{"formula": "ZrNiAl-type LaPdSn", "xc": "DFT-PBEsol", "formation energy [eV per atom]": -0.97}
{"formula": "Ta4WC5", "sg": "R-3m", "xc": "DFT (r2SCAN)", "formation energy [eV per atom]": -0.53}